{"compound": "C2H5NO2", "space_group": "P1", "system": "P = 4 GPa", "method": "DFT-LDA", "remark": "doubtful: it includes the strain energy of another functional's geometry", "enthalpy relative to the P31 phase [meV/atom]": -0.610}